Calculated properties

r2SCAN predicts that Na2SrSnI6 [P2_1/m, No. 11] has a magnetic moment per atom of 0.00 μB/atom.

r2SCAN predicts that Na3Ni2(SO4)2F3 [Fmm2, No. 42] has a magnetic moment per atom of 0.00 μB/atom.

PBE predicts that Si(CN2)2 [Pn-3m, No. 224] has a magnetic moment per atom of 0.00 μB/atom.

r2SCAN+rVV10 gives LaCuGeSe4 [I-4, No. 82] a magnetic moment per atom of 0.00 μB/atom.